With r²SCAN+rVV10, we obtain for the K3H2F(100) surface [Immm] (5.8 Å slab) an EA of 0.49 eV.

With DFT (PBEsol), we obtain for SrRhO6At [P312] a bulk modulus B of 94 GPa.

Calculations on As at the S position (As_S) (next to 4 Bi) in SrBi2S4 [Cmcm] (12.5% As doping) with WC yield a calculated energy separation between the highest filled and lowest empty states of 0.000 eV.

Calculations on a neutral vacancy on the Zn sublattice (V_Zn) (site 1 of 3) in MgCdZn6S8 [P-42m] (32 atoms per supercell) with DFT (PBEsol) yield a calculated maximum bandgap in the neighbourhood of the Fermi energy of 2.062 eV and a calculated energy separation between the highest filled and lowest empty states of 0.000 eV.